DFT results

## Ga9NAs8 (P31m), As_i^{0} center, 36-site supercell, all Δμ = 0 relative to the elemental phases
DFT (LDA) results
remark: doubtful: it includes the strain energy of another functional's geometry
defect formation enthalpy ΔHf: 2.14 eV

## HfVS2Se2, Vac_Hf^{0} center in a sheet, 36-site supercell, all Δμ = 0 relative to the elemental phases
SevenNet-0 (machine-learned potential) results
defect formation enthalpy ΔHf: 5.07 eV

## BaPd4B (Pnma), neutral B vacancy, 24-atom cell, from the pure elements
PET-OMat-S (machine-learned potential) results
defect formation enthalpy ΔHf: 1.30 eV

## SrRu2IrGa4 (R-3m), neutral Ir vacancy, 32-atom cell, from the pure elements
DFT-PBEsol results
defect formation enthalpy ΔHf: 0.89 eV

## LaZnF5 (C2/c), V_F^{0} center (site 1 of 3), 28-site supercell, all Δμ = 0 relative to the elemental phases
DFT-HSE06 results
defect formation enthalpy ΔHf: 6.05 eV

## Ba3Sc2TaO9 (P-3m1), Ta_Sc^{0} center, 30-site supercell, all Δμ = 0 relative to the elemental phases
DFT-r2SCAN results
defect formation enthalpy ΔHf: -3.95 eV

## RbZn4P3 (R-3m), O_i^{0} center, 32-site supercell, all Δμ = 0 relative to the elemental phases
MACE-MPA-0 (machine-learned potential) results
defect formation enthalpy ΔHf: -2.35 eV

## In3GaSe4 (P1), neutral In-on-Ga antisite (site 1 of 2), 32-atom cell, from the pure elements
HSE06+D3(BJ) results
remark: doubtful: it includes the strain energy of another functional's geometry
defect formation enthalpy ΔHf: -0.02 eV

## HfZrAuAg (P4mm), Au_Zr^{0} center, 32-site supercell, all Δμ = 0 relative to the elemental phases
OFR2 results
remark: doubtful: it includes the strain energy of another functional's geometry
defect formation enthalpy ΔHf: 0.76 eV

## IrB3 (P63/mmc), V_B^{0} center (6-fold site), Ir-rich limit, 32-atom supercell
DFT-HSE06 results
remark: doubtful: it includes the strain energy of another functional's geometry
defect formation enthalpy ΔHf: 0.54 eV

## Ti2S3 (titanium(III) sulfide) (P-31c), V_Ti^{0} center (site 2 of 3), Ti-rich limit, 40-atom supercell
DFT-r2SCAN results
remark: doubtful: it includes the strain energy of another functional's geometry
defect formation enthalpy ΔHf: 2.64 eV

## WSSe (Pnnm), neutral Se-on-W antisite, 24-atom cell, from the pure elements
r²SCAN+D3(BJ) results
defect formation enthalpy ΔHf: 5.89 eV

## V4PdS8 (I-4m2), O_i^{0} center, 26-site supercell, all Δμ = 0 relative to the elemental phases
DFT-r2SCAN results
defect formation enthalpy ΔHf: -2.42 eV

## Mg2Cd3SSe4 (Cm), S_i^{0} center, 30-site supercell, all Δμ = 0 relative to the elemental phases
MACE-MPA-0 (machine-learned potential) results
defect formation enthalpy ΔHf: 0.98 eV

## In3Al4As4Sb3 (P1), Sb_In^{0} center (next to 4 Sb), 42-site supercell, all Δμ = 0 relative to the elemental phases
PET-OMat-S (machine-learned potential) results
defect formation enthalpy ΔHf: 1.08 eV

## In8Te3Se4S (P3m1), V_In^{0} center (site 4 of 8), 48-site supercell, all Δμ = 0 relative to the elemental phases
rVV10 results
defect formation enthalpy ΔHf: 2.48 eV

## AgCu3Al2 (P3m1), neutral Ag vacancy, 54-atom cell, from the pure elements
DFT-r2SCAN results
defect formation enthalpy ΔHf: 0.47 eV

## LiFePb2O6 (R3), neutral Li-on-Pb antisite (site 1 of 2), 40-atom cell, from the pure elements
AM05 results
remark: doubtful: it includes the strain energy of another functional's geometry
defect formation enthalpy ΔHf: -5.06 eV

## ZrI2 (zirconium diiodide), V_I^{0} center (site 2 of 2) in a sheet, I-rich limit, 36-atom supercell
DFT (LDA) results
remark: doubtful: it includes the strain energy of another functional's geometry
defect formation enthalpy ΔHf: 3.96 eV

## K2MgCoH6 (P-3), V_K^{0} center, 30-site supercell, all Δμ = 0 relative to the elemental phases
r²SCAN+rVV10 results
defect formation enthalpy ΔHf: 0.63 eV

## MgRh3Zn2O8 (R-3m), neutral O vacancy (next to 1 Mg, 2 Rh and 1 Zn), 28-atom cell, from the pure elements
SevenNet-l3i5 (machine-learned potential) results
defect formation enthalpy ΔHf: 3.19 eV

## BaSrZn2SiSn (P3m1), Zn_i^{0} center, 24-site supercell, all Δμ = 0 relative to the elemental phases
DFT-r2SCAN results
defect formation enthalpy ΔHf: 0.90 eV

## TiMo7 (R-3m), Mo_Ti^{0} center, Ti-rich limit, 32-atom supercell
DFT-PBEsol results
defect formation enthalpy ΔHf: 0.63 eV

## AuAg12Sn6 (R-3), neutral Ag interstitial, 38-atom cell, from the pure elements
BEEF-vdW results
remark: doubtful: it includes the strain energy of another functional's geometry
defect formation enthalpy ΔHf: 0.50 eV

## Sn3Ge3Si8 (P1), Ge_Si^{0} center (site 2 of 8), 42-site supercell, all Δμ = 0 relative to the elemental phases
DFT-HSE06 results
remark: doubtful: it includes the strain energy of another functional's geometry
defect formation enthalpy ΔHf: -0.06 eV

## Y2Pt6P (C2/m), neutral Pt interstitial, 36-atom cell, from the pure elements
SG4 results
remark: doubtful: it includes the strain energy of another functional's geometry
defect formation enthalpy ΔHf: 2.12 eV

## La2Ni2Sn (P4/mbm), V_Ni^{0} center, 30-site supercell, all Δμ = 0 relative to the elemental phases
MS-B86bl results
remark: doubtful: it includes the strain energy of another functional's geometry
defect formation enthalpy ΔHf: 0.26 eV

## Al5As2Sb3 (R3m), neutral As-on-Sb antisite (site 2 of 3), 40-atom cell, from the pure elements
r²SCAN+D3(BJ)-ATM results
defect formation enthalpy ΔHf: -0.72 eV

## In7P2Sb5 (Cm), V_Sb^{0} center (site 1 of 5), 42-site supercell, all Δμ = 0 relative to the elemental phases
DFT-HSE06 results
remark: doubtful: it includes the strain energy of another functional's geometry
defect formation enthalpy ΔHf: 2.64 eV

## TaNbP2 (Pc), V_P^{0} center (next to 1 Nb and 5 Ta), 32-site supercell, all Δμ = 0 relative to the elemental phases
DFT-HSE06 results
remark: doubtful: it includes the strain energy of another functional's geometry
defect formation enthalpy ΔHf: 4.87 eV

## Ba2SiS4 (barium thiosilicate) (Ama2), V_Ba^{0} center (6-fold site), 28-site supercell, all Δμ = 0 relative to the elemental phases
DFT-r2SCAN results
defect formation enthalpy ΔHf: 7.39 eV

## ZrRhCuSi2 (I-4m2), Zr_Rh^{0} center, 25-site supercell, all Δμ = 0 relative to the elemental phases
DFT-HSE06 results
remark: doubtful: it includes the strain energy of another functional's geometry
defect formation enthalpy ΔHf: 2.58 eV